{"compound": "otherwise H-covered Si(001) with a (2×1) reconstruction", "system": "reaction F* + H* → HF(g) (recombinative desorption) at neighbouring atoms of two dimers in one row (Ge-F and Ge-H), 2.36 nm² cell", "method": "rev-vdW-DF2//r2SCAN+rVV10", "remark": "not checked against measurements; a state with two lone dangling bonds may have a lower, spin-polarized form", "reaction energy including product desorption [eV]": 1.89, "reaction energy to the adsorbed products, before desorption [eV]": 1.45, "desorption energy of the volatile product [eV]": 0.44}
{"compound": "I atom elimination from RhOI upon gas-phase electron capture to leave the RhO⁻ anion", "method": "ωB97M-V//ωB97X-D3(BJ)", "remark": "not checked against measurements", "0 K thermochemical threshold energy [eV]": 0.91}
{"compound": "cyclo[C(CH2CH3)(SiCl3)CHCHCHCH] adsorbed on Si-terminated IrSi(011) (axes b < a < c)", "method": "rev-vdW-DF2", "nearest surface Si distance from adsorbate C [Å]": 1.93, "nearest surface Ir distance from adsorbate C [Å]": 2.29, "maximum C-C bond length within the adsorbate [Å]": 1.57, "adsorbate C–Si bond length [Å]": 1.91, "adsorbate Si–Cl bond length [Å]": 2.06}
{"compound": "bare Si(100), with buckled dimers (p(2×2))", "system": "C atom (bonded to H and 2 C, and to Si of the surface; one of 2 alike) of intact adsorbed MgCp2, coverage 0.85 per nm²", "method": "r2SCAN on r2SCAN+rVV10 geometries", "remark": "partly dissociated, with a bond stretched by over 18%", "ground-state Bader charge of C [e]": -0.55, "final-state partial charge on C from Bader analysis, including the charge of the core hole [e]": -1.40, "Bader electrons gained by the adsorbate upon core-hole creation (overestimates the charge transfer)": 0.31}
{"compound": "rock salt Al0.67Sc0.33N with Ga on 8.33% of the cation sites", "system": "stress-free, one quasi-random Al28Sc16Ga4N48 cell", "method": "r2SCAN+rVV10", "N effective coordination number": 5.8, "average bond length of N [Å]": 2.101}
{"compound": "freestanding Hf0.5Zr0.5O2 membrane with (100) faces and 5 cation layers, derived from the monoclinic P21/c polymorph", "system": "Hf and Zr in alternate planes, bare", "method": "one-shot HSE06 on r2SCAN+rVV10 orbitals and geometries", "remark": "this method missed its lab check; the k-mesh can miss a band edge", "ionisation potential from the bulk valence band maximum at the higher-vacuum-level face [eV]": 8.57, "bulk-referenced ionization potential on the side with the lower vacuum level [eV]": 8.34}
{"compound": "substitutional Br atom in the top layer of Ru(10-10)", "system": "Br relaxes off the site", "method": "rev-vdW-DF2", "remark": "metastable, as the impurity lies lower away from the site", "Br z-coordinate relative to the top atoms of the clean slab (positive towards vacuum) [Å]": 1.53, "Δr(Br) relative to the lattice site [Å]": 2.03, "r(Br–nearest Ru) [Å]": 2.48, "Bader charge on Br [e]": -0.33, "maximum displacement of the host atoms [Å]": 0.13}
{"compound": "ZrO2 (polar orthorhombic Pca2₁) doped with Sr on 3.12% of the cation sublattice and charge-balanced by vacancies on 1.56% of O sites", "system": "(111) film at -1% biaxial strain, one quasi-random Zr31SrO63 cell", "method": "HSE06 on r2SCAN+rVV10 geometries", "remark": "not checked against measurements", "calculated VBM–CBM gap (counting any defect levels) [eV]": 5.08}